Q: What does DFT-r2SCAN give for a Zn atom (bonded to 5 O; to 4 O without the defect; 2.41 Å from the defect) at interstitial H (charge -1; as a hydroxyl; nearest metals Zn at 2.4 Å, Zn at 2.5 Å, Zn at 2.6 Å, Zn at 2.6 Å and Zn at 2.8 Å) in amorphous Ga-Zn oxide (Ga:Zn = 1:5) (remark: such values missed their lab check; a learned potential made the glass; it may ionize in a larger cell; metals trap two of the electrons, and in HSE06 such forms are almost never as stable as charge +1; includes a lasting rearrangement of the glass)?
A: The ⁶⁷Zn C_Q is -15.7 MHz and the η (EFG) is 0.65.

Q: What does LAK on r²SCAN geometries give for a Zn atom (bonded to 5 O; 3.61 Å from the defect) at an O vacancy (charge 0; the missing O was bonded to 1 Ga and 2 Zn; nearest metals Ga at 1.5 Å, Zn at 1.5 Å, Zn at 2.1 Å, Ga at 3.2 Å and Zn at 3.4 Å) in amorphous Ga-Zn oxide (Ga:Zn = 1:2) (remark: such values missed their lab check; a learned potential made the glass)?
A: The ⁶⁷Zn C_Q is 13.0 MHz.

Task: estimate the HSE06 on r²SCAN geometries result for a Zn atom (bonded to 4 O; 3.84 Å from the defect) at an O vacancy (charge 0; the missing O was bonded to 1 In and 3 Zn; nearest metals In at 1.7 Å, Zn at 1.8 Å, Zn at 2.1 Å, Zn at 2.5 Å and In at 3.3 Å) in amorphous InZnO_x (In/Zn = 1/3) (remark: such values missed their lab check; a learned potential made the glass; it may ionize in a larger cell).
Answer: ⁶⁷Zn C_Q 11.8 MHz